We ran transition-state theory on ωB97M(2)//PBE0-D3(BJ) on the gas-phase reaction Ge(iPr-amd)2 + H2O → Ge(OH)(iPr-amd) + HiPr-amd (iPr-amd: N,N'-diisopropylacetamidinato) (remark: not checked against measurements; the reactants first form a complex; the barrier from the reactants' complex may be much higher) and found that its log10 of the rate per molecule in s⁻¹ at a co-reactant partial pressure of 100 Pa and 200 °C is 1.7, its log10 of the rate per molecule in s⁻¹ at a co-reactant partial pressure of 100 Pa and 300 °C is 1.8 and its log10 of the rate per molecule in s⁻¹ at a co-reactant partial pressure of 100 Pa and 400 °C is 1.8.